First-principles data

amorphous HfO2 between W(110) electrodes with 6.2 more O per nm², interstitial H (1.2 Å outside the electrode's outer plane; nearest its centre are H at 0.0 Å, W at 1.9 Å and W at 1.9 Å) in a stack; PBEsol on r²SCAN geometries (remark: atoms' shifts narrowly missed their lab check; one small model of the interface; the stack has a lower, rebuilt form); defect-induced ΔE_B(W 4f) (initial state, one atom 1.9 Å from the defect center, lower of 2 distinct values there) 0.04 eV; defect-induced W 4f core-level binding energy shift (initial-state approximation, single atom at 1.9 Å from the defect centre, higher-valued of 2 groups there) 0.12 eV; initial-state W 4f BE with the defect minus that without it, for one atom 2.5 Å from the defect center 0.00 eV; defect-induced initial-state O 1s binding-energy shift averaged over 2 atoms 2.5 Å from the defect center -0.02 eV; initial-state O 1s BE with the defect minus that without it, for one atom 2.8 Å from the defect center -0.09 eV; defect-induced ΔE_B(O 1s) (initial state, one atom 2.9 Å from the defect center, lower of 2 distinct values there) -0.43 eV